Calculated properties

amorphous Al2O3 with 7.2 OH/nm², reaction C8H11O3Si* + H2 → C8H12O3Si + H* at a full inhibitor layer of trimethoxy(phenyl)silane (bound by SiPh(OMe)3 + H* → SiC8H11O2* + CH4O; 1.8 per nm²), 1.11 nm² cell / r2SCAN+rVV10 (remark: crowded by its periodic images; one patch of a glass that a learned potential made; the slab has a lower form) / Bader charge of the reacting Al atom at the transition state: 2.58 e / Bader charge of the reacting O atom at the transition state: -1.54 e